DFT results

The (11-20) surface of Nb2WTiC4 [R3m] (7.7 Å film) was studied in r²SCAN+D3(BJ), where its D(E) averaged from about 0.2 eV below to about 0.2 eV above E$_F$ equals 0.448 states/eV per atom.
Within HSE06, the NiFeCaSi$_2$ (100) surface [No. 119] (film 7.7 angstroms in thickness) is found to have a D(E) averaged from about 0.2 eV below to about 0.2 eV above E$_F$ of 0.283 states/eV per atom, a spin polarization near the Fermi level of 33.96 % and a maximum site-projected spin moment of 2.862 μ_B.